Compound	System	Theory	Remark	Combined infrared band strength of their stretches prior to the step, for polarisation normal to the surface [km/mol]
Si(100)-(2×1) with the dangling bond of each dimer atom saturated by H	cell's unreacted Si-H bonds (6, held in place) around the step Si-H* + HfBr4 → Si-HfBr3* + HBr, in-plane cell area of 1.2 nm²	PBEsol Born charges	not checked against measurements; rough, from few k-points	81